First-principles data

According to HSE06 ΔSCF, a Zr atom (bonded to 6 O at 2.06 to 2.33 Å and 1 Al at 3.19 Å; 2.3 Å from the defect's centre; 0.6 Å into the amorphous ZrO2 from the interface) at an O vacancy (charge 0; 0.9 Å into the amorphous Al2O3 from the interface) in a stack of bilayer of a-ZrO2 on top of a-Al2O3 (remark: atoms' shifts narrowly missed their lab check; one small model of the interface; includes a wider rearrangement of the stack) has a Zr 3d chemical shift relative to the same atom in the absence of the defect of -0.77 eV.

At the binary-encounter-Bethe (BEB) theory on Hartree-Fock orbitals with an ωB97M-V threshold level, gaseous SiBr(NMe2)3 (name: bromotris(dimethylamino)silane) (remark: this method missed its lab check) shows a total electron-impact ionization cross section at the peak of 29.8 Å².

At the harmonic transition-state theory on optB88-vdW//rev-vdW-DF2 level, CCHNH2* → CCHNH* + H* on Co/Si-terminated CoSi2(110) (remark: the same calculation in rev-vdW-DF2 missed its lab check on barriers) shows a decadic logarithm of the forward rate coefficient in s⁻¹ at 200 °C of 1.6, a decadic logarithm of the forward rate coefficient in s⁻¹ at 300 °C of 3.3, a decadic logarithm of the forward rate coefficient in s⁻¹ at 400 °C of 4.6 and a log10(k_rev/s⁻¹) at 300 °C, per site at unit coverages of 2.7.

At the HSE06 on r2SCAN geometries level, an O atom (bonded to 3 Ga; 2.92 Å from the defect) at an O vacancy (charge 0; the missing O was bonded to 3 Ga; nearest metals Ga at 1.4 Å, Ga at 1.5 Å, Ga at 2.3 Å, Ga at 3.3 Å and Ga at 3.3 Å) in amorphous Ga2O3 (remark: such values missed their lab check; a learned potential made the glass) shows a ¹⁷O quadrupolar coupling constant C_Q of 5.63 MHz.